DFT results

When O vacancy with added Se near the amorphous SiO$_{2}$/amorphous InGaZnO$_{4}$ interface (1.3 Å into the amorphous InGaZnO4 from interface 1) is calculated with TASK (remark: one site in one model; a metastable level in HSE06; the passivant doesn't stay bonded at the defect; includes a wider rearrangement of the stack; an unsure charge correction; the same calculation in HSE06 missed its lab check), the transition level above valence band of amorphous InGaZnO4 (+6/+5) is 1.17 eV.